GaN (gallium nitride), Be_Ga–Ge_Ga pair, in its lowest form at each charge
functional: DD-r2SCAN
remark: not checked against measurements
relaxation volume of the defect with charge 0: -8.0 Å^3
dE_f/dε for biaxial strain in the (001) plane, tension positive, q = 0: 171 meV/%
strain sensitivity of the defect formation energy under [100] uniaxial tensile stress, signed minimum over orientations (q = 0): 56 meV/%
strain derivative of the defect formation energy for uniaxial stress along [100] (tensile strain positive), charge state 0, maximum over defect orientations: 58 meV/%